DFT results

Compound & Symmetry & Case & experiment & Functional & Remark & Result \\
\hline
SrCaPBr & P4/mmm & (110) surface, 12.3 Å film & - & GGA-PBEsol & - & ⟨d$_{NN}$⟩ 2.925 Å; extent of the slab's atomic coordinates along the surface normal 9.368 Å; minimum interatomic distance 2.924 Å \\
caesium triiodide & Pnma & (001) surface, 15.7 Å slab & - & GGA-PBEsol & - & ionization potential (IP) 6.0 eV \\
CaFI & P6$_{3}$/mmc & (11-20) surface, 5.5 Å slab & - & SevenNet-0 (machine-learned potential) & - & surface energy σ 0.1 J m-2 \\
HfSiC$_{2}$ & R3m & - & - & GGA-PBEsol & without LO-TO splitting & top zone-centre optical mode 776 cm⁻¹ \\
Au$_{5}$CuSn$_{6}$ & P-3m1 & (10-10) surface, 3.7 Å slab & - & GGA-PBEsol & - & ⟨d$_{NN}$⟩ 2.686 Å; extent of the slab's atomic coordinates along the surface normal 2.109 Å; minimum interatomic distance 2.602 Å \\
aluminum(III) oxide & - & (100) film, ~12 Å thick, outermost Al replaced by In & - & HSE06@PBE & - & conduction band minimum below the vacuum level 2.9 eV \\
columbium carbide & F-43m & (110) surface, 8.6 Å slab & NbC (Fm-3m): work function = 3.8 eV & rev-vdW-DF2 & - & work function 4.3 eV \\
TaSTe & R3m & sheet, 3 layers & - & PBE+D3(BJ) & - & ⟨d$_{NN}$⟩ 2.577 Å; vertical distance between the top and bottom atoms 16.18 Å; average layer spacing d$_{avg}$ 6.399 Å \\
lithium aluminum disulfide & P3m1 & neutral S antisite on the Li site, 36 atoms per supercell, pure elements as reference & - & revPBE+D3(BJ) & doubtful: it includes the strain energy of another functional's geometry & formation enthalpy 4.7 eV \\
HfZrTiN$_{3}$ & Imm2 & (010) surface, 4.5 Å slab & - & MACE-MPA-0 (machine-learned potential) & - & surface energy σ 1.4 J m-2 \\
HfSSe & P2$_{1}$/m & sheet, number of layers: 2 & - & r2SCAN+rVV10 & - & calculated band gap 1.0 eV \\
MnFe3 & C2/m & - & - & PET-OMat-S (machine-learned potential) & - & enthalpy of formation 0.1 eV per atom \\
magnesium monoxide & - & (001) surface, 12.8 Å slab & MgO (Fm-3m): ionisation energy = 9.1 eV (UPS) & HSE06@PBE & - & ionization potential (IP) 6.5 eV \\
MgZnSiGeO$_{6}$ & R3 & neutral Ge antisite on the Mg site, 40-atom simulation cell & - & r²SCAN & - & calculated largest eigenvalue gap in the neighborhood of the Fermi level 2.239 eV; calculated energy of the lowest unoccupied state relative to the highest occupied state 2.239 eV \\
InAlP$_{2}$ & P-4m2 & (100) surface, 6.0 Å slab & - & optB86b-vdW & - & ionization potential (IP) 5.4 eV \\
InGa$_{3}$Se$_{4}$ & P3m1 & at a (0001) biaxial strain of -1% & - & HSE & - & calculated largest eigenvalue gap in the neighborhood of the Fermi level 1.621 eV; calculated energy of the lowest unoccupied state relative to the highest occupied state 1.621 eV \\